Simulation summary

Co1 Fe1 Ni1 Pd1 [Pmmm, No. 47], on the lattice of FePtPdNi
functional: DFT-PBEsol
mean nearest-neighbor separation: 2.620 Å
average distance from the Co site to its 12 nearest neighbors: 2.644 Å